According to PBE0-D3(BJ) on r2SCAN+rVV10 geometries, one N2 molecule in ZrSiO4 in non-crystalline form (at one cell's lowest site, centred 2.25 Å from the nearest atom of the undisturbed glass, closest contact N to O 2.49 Å) (remark: not checked against measurements; a learned potential made the glass) has a dissolution energy (referenced to the free gas, negative if favorable) of 0.29 eV.